Calculated properties

Sn3SiCGe3 [Amm2]
functional: DFT-r2SCAN
mean distance from Sn to its nearest neighbour: 2.361 Å